- Al2GaB2P5 [Cm]: PET-OMAD-S (machine-learned potential) (remark: without LO-TO splitting) highest Γ-point phonon frequency 685 1/cm
- YAg5Sb [P4/mmm]: DFT (PBEsol) (remark: without LO-TO splitting) highest Γ-point phonon frequency 171 1/cm
- MgCdZnSe3 [Imm2]: DFT (PBEsol) (remark: without LO-TO splitting) highest Γ-point phonon frequency 306 1/cm
- cubic magnesium peroxide, ε_[001] = -3%, uniaxial: DFT (PBEsol) (remark: without LO-TO splitting) highest Γ-point phonon frequency 911 1/cm
- potassium hexaiodotellurate [Fm-3m]: r2SCAN meta-GGA (remark: without LO-TO splitting) highest Γ-point phonon frequency 161 1/cm
- BaCu3O4 [Cmmm], ε_[001] = +1.5%, uniaxial: CHGNet 0.3.0 (machine-learned potential) (remark: without LO-TO splitting) highest Γ-point phonon frequency 499 1/cm
- K2FeGeTe4 [I-42m], +1% [001] uniaxial strain, lateral dimensions fixed: DFT (PBEsol) (remark: without LO-TO splitting) highest Γ-point phonon frequency 241 1/cm
- In3Al2P2Bi3 [R3m]: MACE-MPA-0 (machine-learned potential) (remark: without LO-TO splitting) highest Γ-point phonon frequency 310 1/cm
- Rb2I2BrCl [Cm], [001], [010] shear strain component = +1.12%: r2SCAN meta-GGA (remark: without LO-TO splitting) highest Γ-point phonon frequency 184 1/cm
- PdCuZn [I4mm], lattice fixed to that of PdAuZn: HSE06 hybrid DFT (remark: without LO-TO splitting) highest Γ-point phonon frequency 143 1/cm
- ScIn2N3 [P-3m1], ε_biax = -1.5% in the (0001) plane: r2SCAN meta-GGA (remark: without LO-TO splitting) highest Γ-point phonon frequency 622 1/cm
- TlCu3O2 [P2], under 5 GPa: r2SCAN meta-GGA (remark: without LO-TO splitting) highest Γ-point phonon frequency 721 1/cm